DFT results

Compound & System & Theory & Remark & Result \\
\hline
HfO$_2$/SiO$_2$ on strained Si$_{0.75}$Ge$_{0.25}$(001) lattice-matched in plane to Si & Si dangling bond (backed by one Ge, one O and one Si) with added O (charge +1; 0.2 Å into the Si0.75Ge0.25 from the Si0.75Ge0.25/SiO2 interface at the channel's upper face; nearest its centre are O at 0.8 Å, Si at 0.8 Å and O at 2.0 Å) in a stack & PBEsol on HSE06 geometries & atoms' shifts narrowly missed their lab check; one small model of the interface; the alloy is an ordered stand-in; the defect has rebonded away from its first site & initial-state contribution to the defect-induced Si 2p binding-energy shift of an atom 3.2 Å from the defect's center 0.89 eV; initial-state Si 2p core-level shift (CLS) in binding energy due to the defect for a single atom at 3.6 Å from its centre (lower in value of 2 inequivalent sites there) 0.22 eV; defect-induced Si 2p XPS binding energy shift in the initial-state approximation for the one atom of the higher-valued of 2 types located 3.6 Å from the center of the defect 0.95 eV; initial-state contribution to the defect-induced O 1s binding-energy shift of an atom 3.7 Å from the defect's center 0.15 eV; initial-state contribution to the defect-induced Si 2p binding-energy shift of an atom 3.7 Å from the defect's center 0.07 eV; initial-state contribution to the defect-induced O 1s binding-energy shift of an atom 3.9 Å from the defect's center 0.50 eV \\
a bilayer of MoSSe (S-Mo-Se from the bottom) on MoSSe (Se-Mo-S from the bottom) midway between AbA BcB and AbA CaC stacking & at +2% biaxial strain, sites lettered from the bottom, anions in capitals & HSE06-D3(BJ) on r2SCAN+rVV10 geometries & not checked against measurements; sensitive to the layer spacing, which this method didn't relax & stacking energy relative to AbA BcB 27.00 meV per unit cell \\